First-principles data

| Crystal | Space group | Case | Functional | Result |
|---|---|---|---|---|
| Rh<sub>2</sub>Bi | Fm-3m | - | LDA (VWN) | density of states within about 0.4 eV of the Fermi energy 0.512 states/eV per atom |
| YB<sub>6</sub> | Pm-3m | point defect Er<sub>Y</sub>, 12.5% Er-doped | DFT (LDA) | density of states within about 0.4 eV of the Fermi energy 0.237 states/eV per atom; spin polarisation near the Fermi level -51.13 %; net μ<sub>spin</sub> per cell 2.296 μB; largest atomic spin magnetic moment 2.265 μB |